Simulation summary

Compound  Case  Functional  Remark  Result
alpha-quartz silica  interstitial B, spin magnetic moments of 1 and 0 μB in charge states +2 and +1, respectively, metastable in charge state +2  HISS  one charge is never the lowest (negative U); this method missed its lab check  transition level above valence band (+2/+1) 1.83 eV; transition level below conduction band (+2/+1) 7.14 eV
reaction TiCpCl3* → Ti(cyclo[CCHCHCHCH])Cl3* + H* on Si-terminated C54-TiSi2(111) precovered with 13.9 H per nm²  slab cell with a surface area of 1.36 nm²  r2SCAN+rVV10//rev-vdW-DF2  the same calculation in rev-vdW-DF2 missed its lab check on clean surfaces' barriers; the surface itself rearranges; the layer rearranges into a higher form than its reference, and a lower one may exist; may include a further rebuilding of the surface; no saddle was found on the path  energy of the proposed path's top above the adsorbed reactant 1.52 eV; energy of the proposed path's top relative to the gas-phase reactant 0.92 eV; energy of the proposed path's top less that on the clean surface, both relative to the gas 0.49 eV